formula & system & theory & remark & core-electron binding energy shift ΔCEBE of In 3d from the In mean in the defect-free film [eV] \\
\hline
amorphous InGaZnO4 with a low mass density of 5.53 g cm⁻³ & In atom (with a share of the trapped electrons; neighbours O at 2.08, 2.09 and 2.18 Å; nearest metal Ga at 2.60 Å; 2.91 Å from the defect) at interstitial H (charge -1; as a hydroxyl; nearest metals Zn at 2.3 Å, In at 2.6 Å, Zn at 2.9 Å, In at 2.9 Å and Ga at 2.9 Å) & LAK ΔSCF on r2SCAN geometries & not checked against measurements; a learned potential made the glass; metals trap two of the electrons, and in HSE06 such forms are almost never as stable as charge +1; without the cell's charged background, about 0.2 eV higher per unit of positive charge & -0.29 \\